pre-reaction complex of the gas-phase protolysis WBr5 + H2O2 → W(OOH)Br4 + HBr, S = 1/2 | ωB97M-V//ωB97X-D3(BJ) (remark: not checked against measurements; strong spin-orbit coupling is left out) | enthalpy at 298 K relative to the separated reactants -60.4 kJ/mol
a free-standing (110) film of 6 cation layers cut from rutile (P42/mnm) TiO2, 2×1 cell, bare, doped with 2 La for Ti and 1 O vacancy per 38 Å² cell, dopants in the second cation layer | r2SCAN+rVV10 (remark: not checked against measurements) | solution energy (taking up hexagonal La2O3 and giving off rutile TiO2) 0.557 eV per La | change on doping in the vacuum-level step (face near the dopants minus far face) 0.03 eV
InGaZnO4 (R3m) with Sc on 6.25% of the Ga sites (7.7×10²⁰ cm⁻³), crystal with Ga and Zn in separate layers, periodic array of neutral dopants, at the undoped r2SCAN lattice, no spin-orbit coupling | LAK on r2SCAN geometries (remark: not checked against measurements) | number of free carriers per dopant in the host's bands 0.00
gas-phase reaction ScCl3(py) → ScCl3 + pyridine, py: pyridine | a collision-limit estimate on CCSD(T)//PBE0-D3(BJ) (remark: not checked against measurements) | log10 of an upper bound on the high-pressure rate constant in s⁻¹ (200 °C) -1.8 | log10 of an upper bound on the high-pressure rate constant in s⁻¹ (300 °C) 1.7 | log10 of an upper bound on the high-pressure rate constant in s⁻¹ (400 °C) 4.1
the transition state for diffusion of B into the Si/Ti-terminated Ti5Si3(0001) surface, 2.1 B atoms/nm², between its most stable site on the surface and that up to 2.15 Å deep | rev-vdW-DF2 | vibrational frequency of B in the fixed host (lower of two modes across the path) 616 cm⁻¹ | vibrational frequency of B in the fixed host (higher of two modes across the path) 738 cm⁻¹
a single Mg adatom on Fe(100) | RPBE | distance to the nearest Fe atom (at the easiest hop's saddle) 2.58 Å | height above the clean surface's outermost atom (at the easiest hop's saddle) 1.84 Å | Bader charge (at the easiest hop's saddle) 0.86 e | magnitude of its Hirshfeld spin moment (at the easiest hop's saddle) 0.11 μB
bixbyite indium(III) oxide (Ia-3), N-Mo pair (N_O–Mo_In), charge +1, spin 1/2, on the In site with 6 O at a mean 2.19 Å, about C1 symmetry, nucleus: In with 6 O at 2.12 to 2.24 Å, 3.95 Å from the atom with the most spin | DD-PBE0 on HSE06 geometries (remark: the isotropic part lacks core polarization) | isotropic ¹¹⁵In hyperfine coupling a 53.4 MHz | axial ¹¹⁵In hyperfine coupling b (A∥ = a + 2b) 1.73 MHz
gallium(III) nitride (GaN), F-Zn pair (F_i–Zn_Ga), charge state 0 | DFT (r2SCAN) (remark: such values missed their lab check) | initial-state N 1s binding-energy shift from the perfect crystal (one atom 2.0 Å from the defect's centre) -0.54 eV | initial-state N 1s binding-energy shift from the perfect crystal (one atom 2.3 Å from the defect's centre, the lower in value of 2 sorts there) -0.36 eV | initial-state N 1s binding-energy shift from the perfect crystal (one atom 2.3 Å from the defect's centre, the higher in value of 2 sorts there) 2.00 eV | initial-state N 1s binding-energy shift from the perfect crystal (one atom 2.4 Å from the defect's centre) -0.36 eV | initial-state N 1s binding-energy shift from the perfect crystal (one atom 3.0 Å from the defect's centre) 0.16 eV | initial-state N 1s binding-energy shift from the perfect crystal (one atom 3.4 Å from the defect's centre) 0.10 eV
hydroxylated rutile SnO2(110) with 4.7 terminal OH and 4.7 bridging OH per nm², reaction O-H* + Sn(OMe)4 → O-Sn(OMe)3* + MeOH (first ligand exchange), A = 1.29 nm² per surface cell | RPBE//r2SCAN+rVV10 (remark: not checked against measurements; sensitive to the slab's thickness) | reaction energy (from the separated reactants to the separated products, at the best site found) -0.01 eV
(111)-oriented silicon with its outermost atoms capped 1:1 by CH3, surface C atom (bonded to 3 H, and to F of the adsorbate; 3.1 Å above the adsorbate-free surface's top heavy atom) beside reacted XeF2 (split into Xe (with no bond to the surface), CH3F (with CH3 from the slab, with no bond to the surface) and F (on Si)), coverage 0.87 × 10¹⁴ cm⁻² | PBEsol ΔSCF on r2SCAN+rVV10 geometries (remark: its lab check passed, but had no case like this; other products may be lower; less sure, as electrons probably drifted into a level that the hole pulls down) | core-level C 1s binding energy (from the vacuum level of the adsorbate-free surface, calibrated to one measured line) 291.93 eV
hydroxylated α-Al2O3(0001), with 15.3 bridging OH per nm², band of the antisymmetric Mo-F stretch of F bonded to Mo (mixed with the Mo-O stretch of OH bonded to Mo; the higher in wavenumber of 2 such; one mode per cell) at the reacting site after the step O-MoF5* + H2O → O-MoF4(OH)* + HF (earlier: MoF6 binds at O-H and loses F as HF), 1.4 nm² cell | r2SCAN+rVV10 (remark: the product may have lower forms) | mean length of the stretching bonds 1.878 Å | Cartesian force constant between the bond's two atoms (along the bond) 19.7 eV/Å²
acid-hydrolytic breaking of the Si-H bond of Si(SiH3)2(OH)-H by H3O⁺ in water, a cluster representing silicon, 3 extra explicit H2O, [etchant] = 1 M, direct route, no adduct | ωB97M-V/C-PCM//B3LYP-D4 (remark: this method missed its lab check; the change with temperature is unreliable; probably too high, as the hydronium must stay beside the bond) | log10 of the Eyring rate per bond in s⁻¹ (80 °C, 1 mol/L of etchant) -6.2 | log10 of the Eyring rate per bond in s⁻¹ (160 °C, 1 mol/L of etchant) -4.3
O_i at the a-SiO2/a-InGaZnO4 interface (model no. 2), 1.1 Å into amorphous SiO2 from interface 2, bonded to 1 In + 1 O at charge +1 and to 3 In at charge -2, EF at the VBM of amorphous InGaZnO4, relative to O2 molecules | HISS (remark: one site in one model; the defect moves or rebonds away from this site; not checked against measurements) | formation energy (charge 0) 1.46 eV
bare InP(110), etch step *InCl + HCl(g) → *InCl-Cl + H (on 1 P), where Cl is shared with In (HCl splitting its H-Cl bond; once the site has reacted with 1 HCl), 1.47 nm² cell | RPBE//r2SCAN+rVV10 (remark: not checked against measurements; the product is barely a minimum) | reaction energy (from the separated reactants to the product) -0.41 eV
RuTi intermetallic (Pm-3m), Sn diffusing by the vacancy mechanism, occupying the Ru lattice site, associated with a missing Ru atom | PBEsol on r2SCAN geometries (remark: not checked against measurements; a structure wasn't relaxed in its final electronic state; an upper bound; activation energies built on it missed their lab check) | migration barrier (in all three dimensions) 4.11 eV | top of the highest hop in which the guest moves (above the lowest guest-vacancy pair) 1.37 eV
monoclinic ZrO2 (P21/c), Sr on Zr's site next to a vacancy of O, charge -1, spin 1/2, on the O site with 3 Zr at a mean 2.09 Å, about C1 symmetry, nucleus: Zr with 7 O at 2.04 to 2.29 Å, 3.53 Å from the atom with the most spin | hybrid DFT (HSE06) (remark: hardly checked against measurements for such a metal; the orbital term is left out, and may be large; the isotropic part lacks core polarization) | axial ⁹¹Zr hyperfine coupling b (A∥ = a + 2b) -0.69 MHz
pre-reaction complex for the gas-phase abstraction reaction Al(CH3)3 + NH2 → Al(CH2)(CH3)2 + NH3, S = 1/2 | ωB97M-V//ωB97X-D3(BJ) (remark: not checked against measurements) | enthalpy at 298 K relative to the separated reactants -127.9 kJ/mol
bare (110) surface of NiAl, ordered monolayer of the thiol C11H22S (R-SH → RS* + ½ H2, R = undec-10-enyl), surface density 4.33 molecules per nm², 1 in each cell | r2SCAN+rVV10 on rev-vdW-DF2 geometries (remark: not checked against measurements) | reaction energy per molecule (from the uncoated surface and the gas, negative if favourable) -2.01 eV | work function of the uncoated surface 4.90 eV
missing Se atom near the interface between an amorphous Al2O3 overlayer and monolayer WSe2, 1.6 Å from interface 1 on the monolayer WSe2 side, 3-fold W-coordinated site | HSE06+D3(BJ) (remark: one site in one model) | net spin moment (charge state -1) 1 μB | shortest distance across the vacancy, W-W (charge state -1) 2.97 Å | largest Hirshfeld spin of one atom, on W (charge state -1) 0.59 μB
coherently strained Si0.5Ge0.5 on (001) silicon, Si atom (bonded to 1 Si at 2.36 Å and 2 Ge at 2.39 to 2.56 Å; 2.0 Å from the defect's centre; 3.5 Å into the Si0.5Ge0.5 from the interface) at a Ge vacancy (charge 0; 2.1 Å into the Si0.5Ge0.5 from the interface) in a stack | HSE06 ΔSCF (remark: atoms' shifts narrowly missed their lab check; one small model of the interface; the frozen core made Si's shifts 12% too large in test molecules) | core-level Si 2p binding-energy shift (relative to the mean line inside the Si0.5Ge0.5 without the defect) 0.13 eV
first-order saddle point along the gas-phase silylation pathway from ZrCl4 + Si2Cl6 to Zr(SiCl3)Cl3 + SiCl4, singlet reaction channel | ωB97X-D3(BJ) | Si-Cl distance (forming bond) 2.10 Å | Si-Cl Mayer bond order (forming bond) 0.97
cadmium sulphide (CdS) (F-43m), shear plane (111), shear direction [11-2], remaining stresses zero | DFT-PBEsol (remark: the same calculation in r2SCAN missed its lab check; another distortion may set in much earlier) | ideal shear strength (first peak of the true stress) 2.23 GPa
aqueous cleavage of the Ge-Ge bond of GeH3-GeH3 (a cluster model of germanium) by F⁻ with NH4⁺, 3 additional explicit water molecules, 1 M preassociated etchant, direct pathway without adduct formation | r2SCAN-D4/SMD//B3LYP-D4 (remark: this method missed its lab check) | Gibbs energy of the reactant complex relative to the separated reactants (25 °C) 29.9 kJ/mol | Gibbs energy of the first intermediate relative to the separated reactants (with the bond broken and a new group on the center, 25 °C) 135.0 kJ/mol | Gibbs energy of the second intermediate relative to the separated reactants (with the bond broken and a new group on the center, 25 °C) 138.4 kJ/mol | Gibbs energy of the third transition state relative to the separated reactants (H transfer, 25 °C) 139.0 kJ/mol | Gibbs energy of the product complex relative to the separated reactants (25 °C) 63.9 kJ/mol
Al/Ru-terminated RuAl(110) with adsorbed Al(C2H5)3 | r2SCAN+rVV10//rev-vdW-DF2 (remark: the same calculation in rev-vdW-DF2 missed its lab check; the slab's lower magnetic state isn't used) | adsorption energy (negative if bound) -2.76 eV | formation energy (against Al(s), CH4(g) and H2(g)) 2.12 eV
molybdenum (Mo) (Im-3m), Ru-O pair (Ru on Mo's site and interstitial O), supercell size: 108 sites | RPBE on rescaled r2SCAN geometries (remark: not checked against measurements; the interaction reaches far, so further shells and periodic images may matter; only an order of magnitude, with no vibrational entropy) | log10 of the equilibrium pairing constant (the pairs' concentration over the product of the lone atoms', all per host atom, in dilute solution at 100 °C) 4.2 | log10 of the equilibrium pairing constant (the pairs' concentration over the product of the lone atoms', all per host atom, in dilute solution at 400 °C) 2.9
3C-SiC (F-43m), Rh on Si's site, net spin 1 μB at charge 0 and 2 μB at charge -1 | HISS | mass-weighted displacement ΔQ between the charge states (0/-1) 0.88 amu^½ Å | largest displacement of an atom between the charge states (0/-1) 0.09 Å
stepped Au(100) surface with a single Ni adatom at a close-packed step | r2SCAN+rVV10 | energy at the step's foot relative to the terrace -0.193 eV
polar orthorhombic (Pca21) Hf0.75Zr0.25O2 with Si on 3.12% of the cation sites, stress-free, one quasi-random Hf23Zr8SiO64 cell, single domain, axis 1 the long one and 3 along the polarization as counted from fluorite | DFT (r2SCAN) (remark: not checked against measurements) | piezoelectric constant d33 -2.2 pm/V | piezoelectric constant d31 -6.1 pm/V | piezoelectric constant d32 -1.5 pm/V | piezoelectric constant d15 -7.5 pm/V | piezoelectric constant d24 10.9 pm/V | piezoelectric constant d33,f of a clamped film (along c) -3.97 pm/V
Co(0001) (clean surface), I atom (bonded to Hf, and to 2 Co of the surface; one of 3 alike) of intact adsorbed HfI4, coverage 1.19 × 10¹⁴ cm⁻² | RPBE ΔSCF on r2SCAN+rVV10 geometries (remark: its lab check passed, but had no case like this) | core-level I 3d5/2 binding energy (from the Fermi level, calibrated to one measured line) 619.98 eV
the gas-phase insertion Pt(CH3)2(cod) + SiHCl → Pt(SiHClCH3)(CH3)(cod), cod: 1,5-cyclooctadiene | r2SCAN-D4//ωB97X-D3(BJ) (remark: the same calculation in ωB97M-V missed its lab check on transition metals' reaction enthalpies) | reaction enthalpy at 298 K -316.2 kJ/mol
cubic yttria (Ia-3), Fe replacing Y, 6-coordinate Y site, mean Y–O bond length 2.28 Å, spin-only moments 3 μB (charge +2) and 4 μB (charge +1) | HISS (remark: this method missed its lab check) | transition level above valence band (+2/+1) 0.76 eV | transition level below conduction band (+2/+1) 5.66 eV
indium(III) arsenide (InAs) (F-43m), stretched equally in all directions within (110), thickness unconstrained | RPBE | mean in-plane true stress (at 12% biaxial strain) 6.77 GPa | mean in-plane true stress (at 14% biaxial strain) 7.10 GPa | mean in-plane true stress (at 16% biaxial strain) 7.22 GPa | mean in-plane true stress (at 18% biaxial strain) 7.20 GPa | mean in-plane true stress (at 20% biaxial strain) 7.04 GPa